First-principles data

Calculations on a surface W atom (bonded to 10 W, and to O and Cl of the adsorbate; 0.1 Å above the adsorbate-free surface's top heavy atom) beside reacted MoOCl4 (split into Cl2Mo (on W), O (on W) and 2 × Cl (on W)) on bare (110)-oriented tungsten surface (coverage 0.88 per nm²) with r2SCAN on r2SCAN+rVV10 geometries (remark: other products may be lower) yield a Bader charge of W (ground state) of 0.43 e and a Bader charge of W (with the core hole, counting its charge) of -0.11 e.